Computed values

PRuSc [P-62m, hexagonal]; PET-OMat-S (machine-learned potential); formation enthalpy -1.18 eV atom⁻¹
PtSSe, two-dimensional crystal, +3% equibiaxial in-plane strain; DFT (LDA); ionisation energy 6.03 eV
ordered In0.8Al0.2Sb [I-4, tetragonal]; SevenNet-0 (machine-learned potential); lowest zone-center optical phonon frequency (negative if imaginary) 47.63 cm^-1
cubic O3SrTi, +1.6% [110] uniaxial strain; DFT-HSE06; computed energy band gap 3.20 eV; vs observed: unstrained O3SrTi (Pm-3m): band gap 3.2 eV (bulk)
As2In4NP [Pm, monoclinic]; DFT-PBE; lowest zone-center optical phonon frequency (negative if imaginary) 43.80 cm^-1
CrO4Ta [Pmn21, orthorhombic], ferromagnetically ordered; r2SCANh; total magnetic moment per atom 0.50 μB/atom
V3C2F [P-4m2], +2.4% biaxial strain in the (001) plane, other dimensions held; DFT-PBE (remark: doubtful); total energy per atom referenced to zero strain 13.97 meV/atom
HfNbO6Sr2 [P4/mmm, tetragonal], uniaxially strained by +2.25% along [001], zero transverse strain; PET-OMat-S (machine-learned potential); total energy per atom referenced to zero strain 6.703 meV/atom; uniaxial stress (tension positive) 6.643 GPa
In3GaAsSb3 [Pmm2]; DFT-r2SCAN; mean atomic volume 32.0 Å³ per atom
Co2Ir [P-3m1, trigonal]; DFT (LDA) (remark: not the ground state); formation enthalpy 0.10 eV atom⁻¹
InN [F-43m, cubic]; PET-MAD-S 1.6 (machine-learned potential); VRH shear modulus G 52.99 GPa; VRH-averaged elastic modulus E 141.0 GPa; C11 174.2 GPa; C12 120.6 GPa; C44 83.41 GPa; Poisson's ratio νH in the Hill approximation 0.330
layered perovskite MoO4Sr2 [I4/mmm, tetragonal]; WC (remark: doubtful: it includes the strain energy of another functional's geometry); formation enthalpy -2.82 eV atom⁻¹
AlAs2Ga2Sb [P3m1, trigonal], uniaxially strained by +1.5% along [11-20], zero transverse strain; PBE0+D3(BJ)-ATM; computed smallest direct gap 1.162 eV
Sc3AlN4 [Cmmm]; DFT-PBEsol (remark: without LO-TO splitting); highest optical phonon frequency at Γ 693 cm^-1
Co2NiPt [C2/m, monoclinic]; DFT-PBEsol; mean atomic volume 11.7 Å³ per atom
O6PbSc2Sr [R32, rhombohedral]; GW (G₀W₀@PBE); computed energy band gap 0.81 eV